Calculated properties

When CuPuH2Cl8 (P-1, #2) is calculated with r2SCAN+rVV10, the electron mass (at 17° from b) is 3.6 m_e and the electron mass (at 18° from the normal to the bc plane) is 10 m_e.
We ran r2SCAN meta-GGA on Ca2GaIrO6 (C2/m, #12) and found that its bulk modulus is 184 GPa.